Calculated properties

Task: estimate the r2SCAN+rVV10 result for the etch step (*N)2(*NH)SiF + H2O(g) → (*N)(*NH)SiF(OH) + *NH (H2O breaking the Si-N back bond (to *N)) on amorphous Si3N4 with 4.3 NH2 and 4.3 NH per nm² (at the Si that starts bonded to F at 1.61, N at 1.70, N at 1.78 and N at 1.82 Å, whose 1.82 Å bond breaks, 1.16 nm² cell) (remark: one patch of a glass that a learned potential made; one site of one small amorphous model; the surface is metastable, as it has a lower form; so low a frequency is only rough).
Answer: lower-bound value of the transition structure's imaginary frequency 157 cm-1

Task: estimate the binary-encounter-Bethe (BEB) theory on Hartree-Fock orbitals with an ωB97M-V threshold result for gaseous In(NH2)2 (name: diamidoindium) (remark: not checked against measurements).
Answer: electron-impact ionisation rate coefficient for Maxwellian electrons at kT = 2 eV 4.9e-16 m³/s, electron-impact ionisation rate coefficient for Maxwellian electrons at kT = 3 eV 3e-15 m³/s, electron-impact ionisation rate coefficient for Maxwellian electrons at kT = 5 eV 1.6e-14 m³/s and electron-impact ionisation rate coefficient for Maxwellian electrons at kT = 10 eV 7e-14 m³/s

Q: What does HSE06 give for a H2 molecule at an interstitial site in amorphous InGaZnO with an In:Ga:Zn ratio of 5:1:6 (remark: a learned potential made the glass; not checked against measurements)?
A: The site-to-site standard deviation of the lowest barrier for splitting H2 into one metal-bonded hydrogen and a hydroxyl group in a single hop (sites beside voids, charge 0) is 0.24 eV and the σ(min. single-hop Ea) over void-adjacent sites (H2 migration, q = 0) is 0.34 eV.

Task: estimate the DLPNO-CCSD(T)/CBS//B3LYP-D4 plus ωB97M-V/SMD solvation result for the hydrolysis of the B–F bond in [B(OH)3–F]⁻ by H2O in aqueous solution (3 further explicit waters, in pure water, dissociative path) (remark: this method missed its lab check).
Answer: free energy of activation ΔG_act (25 °C, max. rise from reactants or any prior minimum) 47.8 kJ/mol and log10 of the pseudo-first-order Eyring rate constant per bond in s⁻¹ at 25 °C in pure water 4.4

Task: estimate the a collision-limit estimate on PBE0-D3(BJ) with Lindemann falloff result for the gas-phase reaction CF2CCHCCF → CF2CCCCF + H (remark: not checked against measurements).
Answer: decadic logarithm of the maximum rate coefficient in s⁻¹ at 300 °C in 100 Pa of N2 -12.4

Q: What does HSEsol give for Sc at the Si position (Sc_Si) in low quartz (silica) (lowest-energy structure taken separately for each charge) (remark: not checked against measurements)?
A: The V_rel (q = 0) is 22.1 Å^3.

Q: What does r2SCAN give for an O atom (bonded to 1 In, 1 Ga and 1 Zn at 1.85 to 2.05 Å) in InGaZnO4 (amorphous, low density, 4.75 g/cm³) (melt-quench model no. 6, without defects) (remark: such values missed their lab check; a learned potential made the glass)?
A: The ¹⁷O quadrupole coupling C_Q (eQV_zz/h) is 5.07 MHz and the quadrupolar asymmetry parameter ηQ is 0.50.

Q: What does ωB97X-D3(BJ) give for the gas-phase ligand exchange Ru(EtCp)2 + AlCl3 → Ru(EtCp)Cl + Al(EtCp)Cl2?
A: The length of the newly formed Ru–Cl bond in the first product is 2.26 Å, the MBO(Ru–Cl) for the new bond in the first product is 0.87, the Ru Hirshfeld charge (first product) is 0.32 e, the length of the new aluminum–carbon bond in the second reaction product is 2.18 Å, the Al-C Mayer BO (bond formed, product 2) is 2.16 and the Hirshfeld partial charge q(Al) in the second product is 0.45 e.

Task: estimate the r2SCAN result for InP (indium phosphide) (F-43m, #216) (relaxed [100] tensile loading at a fixed hydrostatic pressure of −2 GPa, stress and strain measured from equilibrium at that pressure).
Answer: minimum In–P distance at maximum stress among atoms that are neighbors in the unstrained crystal 2.83 Å and d_max(In–P) at peak stress over pairs that are neighbors at zero strain 2.83 Å

Q: What does PBE0-D4//rev-vdW-DF2 give for solid V(NMe2)4 (molecular solid, P-1, 4 f.u. per primitive cell) (remark: the same calculation in rev-vdW-DF2 missed its lab check on differences between like compounds; melting and decomposition are ignored; this method overstates metal-organics' vapor pressures, on average over tenfold)?
A: The vapour pressure at 0 °C expressed as log₁₀(p/Pa) is 3.0, the vapour pressure at 25 °C expressed as log₁₀(p/Pa) is 4.1, the vapour pressure at 50 °C expressed as log₁₀(p/Pa) is 5.1, the vapour pressure at 100 °C expressed as log₁₀(p/Pa) is 6.6 and the temperature at which the vapour pressure of the solid reaches 1 Torr is 256 K.

Q: What does rev-vdW-DF2 give for an adlayer of SiCl on Si-terminated IrSi(011) (axes b < a < c) (1.57 nm² cell) (remark: not checked against measurements; at best metastable in rev-vdW-DF2)?
A: The average formation energy per adsorbate at a coverage of 8.9 nm⁻², relative to gas-phase SiH4, HCl and H2 is -1.58 eV.

Q: What does PBEsol (partly with r2SCAN force constants) + T-matrix and Boltzmann transport give for Pt at the Si position (Pt_Si) in 4H-silicon carbide (4H structure, h site of the Si sublattice, defect charge +2, 1 × 10^20 defects per cm³, scattering by free carriers omitted, mean over directions) (remark: the same calculation in r2SCAN missed its lab check on dopants that give free carriers; from a small supercell, whose images affect the defect strongly)?
A: The κL (300 K, defect mass perturbation only) is 130 W/mK.

Q: What does r2SCAN give for a Ga atom (neighbours O at 1.85, 1.87 and 1.89 Å; H at 1.54 Å; nearest metal Ga at 3.02 Å; 1.54 Å from the defect) at interstitial H (charge -1; as H on metal; nearest metals Ga at 1.5 Å, Ga at 1.8 Å, Ga at 3.0 Å, Ga at 3.1 Å and Ga at 3.2 Å) in amorphous Ga-Zn oxide (Ga:Zn = 5:1) (remark: not checked against measurements; a learned potential made the glass; usually not the lowest form at this charge; without the cell's charged background, about 0.2 eV higher per unit of positive charge; with the core hole its sign may differ)?
A: The Ga 1s XPS binding energy shift (initial-state approximation) referenced to the mean of all Ga sites in the defect-free film is -0.04 eV and the Ga 1s binding energy shift in the initial-state approximation, relative to the same atom without the defect is -0.23 eV.

Q: What does r2SCAN-D4//ωB97X-D3(BJ) give for gaseous BMeF (name: fluoro(methyl)boron) (remark: not checked against measurements)?
A: The vertical IP is 8.51 eV, the E(neutral) − E(anion) with both at the neutral equilibrium geometry is -0.07 eV, the electron affinity E(optimized neutral) − E(optimized anion) is 0.14 eV and the E(neutral) − E(anion) at the anion's equilibrium geometry is 0.40 eV.

Task: estimate the PBEsol on rescaled r2SCAN geometries (VASP) result for the Fe interstitial at an extrinsic (111) SF in Ge (germanium) (Fd-3m, #227) (net charge 0 e) (remark: not checked against measurements; the reference site may not be converged).
Answer: segregation energy at the most favorable site in or next to the fault (negative if bound) -0.169 eV

Q: What does r2SCAN+rVV10 give for wurtzite GaN with Li on 4.17% of the cation sites and Hf on 8.33% of the cation sites (stress-free, one quasi-random Ga42Hf4Li2N48 cell) (remark: not checked against measurements)?
A: The thickness-mode electromechanical coupling coefficient kt² is 3.0 %.

Q: What does r2SCAN+rVV10 on rescaled r2SCAN geometries give for B at an interstitial site (B_i) in RhAl (rhodium aluminide) (Pm-3m, #221) (energetically preferred site, B with 2 Rh and 4 Al neighbors, B2H6 as the B source, H2 released) (remark: not checked against measurements)?
A: The solution energy E_sol excluding zero-point energy is 4.14 eV and the E_sol incl. r2SCAN ZPE is 3.82 eV.

Q: What does r2SCAN+rVV10 give for Ti-substituted Pca2₁ ZrO2, 6.25% of cation sites ((001) film, biaxial strain ε = -1%, one quasi-random cation arrangement in a Zr30Ti2O64 cell) (remark: not checked against measurements)?
A: The mean static relative permittivity at constant strain is 26.3, the through-thickness static dielectric constant at fixed strain is 28.7, the average high-frequency dielectric constant ε∞ is 5.18, the ε11^S (static, a = long axis) is 22.2, the static dielectric tensor component ε22 at constant strain is 27.9 and the static dielectric constant along the polar c axis at fixed strain is 28.7.

Q: What does HSE06 on r2SCAN geometries give for a Ga atom (bonded to 4 O; 3.11 Å from the defect) at an O vacancy holding one H (charge +1; as H on metal; the missing O was bonded to 2 Ga and 1 Zn; nearest metals Zn at 1.9 Å, Ga at 2.1 Å, Ga at 2.2 Å, Ga at 3.2 Å and Zn at 3.2 Å) in amorphous Ga-Zn oxide (Ga:Zn = 1:1) (remark: such values missed their lab check; a learned potential made the glass)?
A: The ⁷¹Ga quadrupole coupling C_Q (eQV_zz/h) is 18.7 MHz.

Task: estimate the ωB97M-V/SMD//B3LYP-D4 result for the aqueous cleavage of the Ga-O bond of Ga(OH)2(H2O)-OIn(OH)2(H2O) (a cluster model of an oxide of In, Ga, Zn or Sn, such as IGZO or ITO) by F⁻ (3 extra explicit H2O, [etchant] = 1 M, incoming ligand coordinates to the metal first) (remark: this method missed its lab check; the metal has fewer neighbors than in many solids, so may react far more easily than its film; the metal may hold too few waters; ωB97M-V's barriers on metals are below measured ones; forms with a further bridge, which can be much lower, were left out).
Answer: gas-phase electronic term ΔE‡_gas of the Gibbs energy of activation at 25 °C 8.6 kJ/mol, continuum solvation contribution to the Gibbs energy of activation at 25 °C 15.4 kJ/mol, zero-point component ΔE_ZPE of the Gibbs activation energy at 25 °C -1.4 kJ/mol, thermal enthalpy correction to ΔG‡ (excluding ZPE) at 25 °C -2.6 kJ/mol and activation entropy term −TΔS‡ at 25 °C 6.0 kJ/mol

Q: What does PBE0-D3(BJ) give for the gas-phase reaction ZrMe4 + H2S → ZrMe3(SH) + CH4?
A: The imaginary frequency of the transition state (absolute value) is 599 cm-1, the S···H separation in the TS structure for the bond undergoing scission is 1.517 Å, the Zr···C separation in the TS structure for the bond undergoing scission is 2.341 Å, the transition-state C-H bond length (bond being formed) is 1.617 Å and the transition-state Zr-S bond length (bond being formed) is 2.838 Å.

Task: estimate the scalar-relativistic ωB97M-V result for a pair of neutral Al and Mo atoms in vacuum (lowest-energy state found, zero impact parameter, as a function of c.m. collision energy) (remark: not checked against measurements).
Answer: r_min at 1 eV 1.949 Å, r_min at 3 eV 1.766 Å, r_min at 10 eV 1.527 Å, r_min at 30 eV 1.281 Å, r_min at 100 eV 1.006 Å and r_min at 300 eV 0.744 Å

Task: estimate the transition-state theory on HSE06-D3(BJ)//r2SCAN+rVV10 result for bis(ethylcyclopentadienyl)ruthenium adsorbed on a full inhibitor layer of bis(dimethylamino)dimethylsilane (bound by SiMe2(NMe2)2 + H* → SiC4H12N* + C2H7N; 3.1 per nm²) on amorphous Ta2O5 surface with an OH density of 4.7 nm⁻² (cell footprint 1.27 nm², gas pressure set to 10 Pa) (remark: not checked against measurements; one patch of a glass that a learned potential made; the slab has a lower form; with estimated vibrations).
Answer: base-10 logarithm of the equilibrium fractional coverage of the intact adsorbate at 250 °C, without reactions -8.9

Task: estimate the a mean-field microkinetic model on r2SCAN+rVV10//rev-vdW-DF2 (worse than guessing on published processes) result for thermal ALD of CoAl on Al/Co-terminated CoAl(110) from Co(iPr-dad)2, then Al(N(CH3)2)3, then H2 (doses: 10 Pa for 2 s then 100 Pa for 10 s then 100 Pa for 10 s, with 5 s purges, iPr-dad: 1,4-diisopropyl-1,4-diazabutadiene) (remark: this model missed its lab check; the model has no sink for the precursor's carbon, so any that stays limits growth; the slab's lower magnetic state isn't used; no growth of CoAl, with solid AlN favoured; that may be false, as this functional puts deposition too far uphill; not yet steady).
Answer: net Al atom uptake per ALD cycle at 200 °C 0.16 atoms/nm² and net Co atom uptake per ALD cycle at 200 °C 0.00 atoms/nm²

Q: What does rev-vdW-DF2//r2SCAN+rVV10 give for the reaction Ga(CH3)2* + F* + Al(CH3)3(g) → Ga(CH3)3* + AlF(CH3)2(g) at a top Ga atom (originally bonded to 5 F) on fivefold-coordinated site on GaF3(01-12) (in-plane supercell area: 2.01 nm2) (remark: not checked against measurements; a state may be metastable)?
A: The ligand-uptake reaction energy is -0.18 eV.

Task: estimate the rev-vdW-DF2 result for the reaction Ru(C2H5)Cp(CO)2* → Ru(C2H5)Cp(CO)* + CO* on Ru(0001) precovered with 10.1 H per nm² (periodic surface cell of 1.59 square nanometres) (remark: the search may have missed a lower arrangement of the layer).
Answer: TS Ru···C distance (bond cleavage) 2.48 Å, magnitude of the imaginary vibrational wavenumber at the saddle point, slab kept rigid 119 cm-1, net QTAIM charge on the adsorbate in the transition state -0.59 e and ZPE correction to Ea,fwd -0.01 eV

Q: What does PBEsol ΔSCF on r2SCAN+rVV10 geometries give for a surface Al atom (bonded to 3 O, and to N of the adsorbate; 0.4 Å above the adsorbate-free surface's top heavy atom) beside intact adsorbed SiMe3(NMe2) on clean α-Al2O3(0001) surface (θ = 0.73 nm⁻²) (remark: its lab check passed, but had no case like this)?
A: The ΔEB(Al 2p3/2) relative to the substrate line is -0.44 eV.

Task: estimate the PBE0-D3(BJ) on r2SCAN+rVV10 geometries result for the reaction Sr-O + H2O → Sr-OH + H-O of one molecule with one Sr-O bond in amorphous SrTiO3 (at one 2.59 Å bond picked as typical, with the attacked Sr bonded to 7 O, and the leaving O to 1 Ti and 3 Sr at angles of 106°, 110° and 118° to the bond) (remark: a learned potential made the glass).
Answer: calculated supercell bandgap at the Γ point prior to insertion of the molecule 5.50 eV and calculated zone-centre energy gap of the cell before the neighbouring molecule reacts 5.47 eV

Task: estimate the optB88-vdW//rev-vdW-DF2 result for SiH3CH3(ads) on CoSi2(111) with Si termination (remark: the same calculation in rev-vdW-DF2 missed its lab check on binding energies).
Answer: harmonic ΔG_ads at 200 °C, 10 Pa 0.70 eV, harmonic ΔG_ads at 300 °C, 10 Pa 0.90 eV and harmonic ΔG_ads at 400 °C, 10 Pa 1.10 eV

Q: What does r2SCAN+rVV10 give for an inhibitor layer of FC6H4NH2 (bound by FC6H4NH2 → C6H5NF* + ½ H2) on clean (111) facet of Cu (1.48 nm² periodic slab model) (remark: this method missed its lab check on layers' densities and losses; the full layer is unfavourable at 200 °C and 100 Pa)?
A: The coverage-dependent reaction energy per added molecule (4.7 to 5.4 molecules per nm²) is -0.19 eV and the coverage-dependent reaction energy per added molecule (5.4 to 6.1 molecules per nm²) is 4.68 eV.

Task: estimate the transition-state theory on r2SCAN-D4//PBE0-D3(BJ) result for the gas-phase reaction TiF4 + SiH4 → TiHF3 + SiH3F (remark: not checked against measurements).
Answer: log10 of the rate per molecule in s⁻¹ at a co-reactant partial pressure of 100 Pa and 200 °C -7.8, log10 of the rate per molecule in s⁻¹ at a co-reactant partial pressure of 100 Pa and 300 °C -5.8 and log10 of the rate per molecule in s⁻¹ at a co-reactant partial pressure of 100 Pa and 400 °C -4.4

Task: estimate the B2GP-PLYP-D3(BJ)//ωB97X-D3(BJ) result for gaseous Zr(NMe2)2 (name: bis(dimethylamido)zirconium) (remark: not checked against measurements; spin-contaminated).
Answer: E(neutral) − E(anion) at the anion's equilibrium geometry 0.43 eV